DFT results

Calculations on bis(ethylcyclopentadienyl)ruthenium adsorbed on a full inhibitor layer of 1,2-ethanedithiol (bound by ethanedithiol → C2H5S2* + ½ H2; 6.1 per nm²) on clean (111) surface of copper (1.48 nm² cell, gas at 10 Pa) with transition-state theory on r²SCAN+rVV10 (remark: not checked against measurements; with estimated vibrations) yield a log10 θeq of the intact molecule at 250 °C, neglecting reactions of -8.1.

Calculations on MoF6 adsorbed on amine-functionalized monoclinic HfO₂(001) bearing 3.8 bridging NH₂ and 3.8 bridging OH groups per square nanometer (1.06 nm² cell, gas at 10 Pa) with transition-state theory on r²SCAN+rVV10 (remark: not checked against measurements; includes a surface proton's move; the slab has a lower form) yield a log10 θeq of the intact molecule at 250 °C, neglecting reactions of -0.3.